DFT results

crystal; symmetry; system; functional; result
Ge2Se3; R-3m; -; r2SCAN+rVV10; "volumetric mass density 5.73 g/cc; energy above the convex hull of competing phases 75 meV/atom; E_coh per atom 3.44 eV atom⁻¹; D(E_F) 0.44 per eV per atom"
Cd5Al2Te8; I-4m2; (001) surface; r2SCAN+rVV10; E_surf 0.46 J/m²